Computed values

Bi1 Sb1 Te3 in P2/m, no. 10, lanthanum dopant on a bismuth site, an ordered alloy by DFT-HSE06 -> distance from the La atom to its nearest neighbour, Te (charge 0) 3.19 Å, displacement of the La atom from the lattice site (charge 0) 0.05 Å
cubic ZnTe, lanthanum dopant on a zinc site by DD-RSH-CAM (remark: this charge state isn't settled) -> distance from the La atom to its nearest neighbour, Te (charge +1) 2.97 Å, displacement of the La atom from the lattice site (charge +1) 1.52 Å, distance from the La atom to its nearest neighbour, Zn (charge 0) 3.01 Å, displacement of the La atom from the lattice site (charge 0) 1.97 Å, distance from the La atom to its nearest neighbour, Zn (charge -1) 2.96 Å, displacement of the La atom from the lattice site (charge -1) 1.25 Å